When the reaction O-SiH(NMe2)2* + NH3 → O-Si(NH2)(NMe2)2* + H2 (co-reactant's ligand exchange; following O-H* + SiH(NMe2)3 → O-SiH(NMe2)2* + HNMe2; the grafted Si is bonded to one O of the surface) on α-cristobalite SiO2(101) slab with 4.9 single Si–OH groups per square nanometer of surface (lateral cell size 1.63 nm²) is calculated with transition-state theory on HSE06-D3(BJ)//r2SCAN+rVV10 (remark: r2SCAN+rVV10 missed its lab check on barriers; a higher saddle may lie on the way), the decadic logarithm of the unimolecular rate constant (s⁻¹) for reaction of the adsorbed complex at 300 °C is -2.8 and the decadic logarithm of the unimolecular rate constant (s⁻¹) for reaction of the adsorbed complex at 400 °C is -0.7.